Simulation summary

Formula & Symmetry & System & Method & Donor level below the CBM (HSE06) [eV] & HSE06 defect acceptor level above the VBM [eV] & HSE06 depth of the defect's deepest level from the nearer band edge [eV] \\
\hline
Pb8Zr5Ti3O24 & Pm & interstitial Cl & the study of a defect in HSE06 (with r2SCAN's lattice and size correction) & 2.42 & 1.24 & 1.24 \\
Ca₃MgO₄ & Cmmm, orthorhombic & Ca-site Fe (Fe(Ca)) & the study of a defect in HSE06 (with r2SCAN's lattice and size correction) & 3.10 & 5.07 & 2.54 \\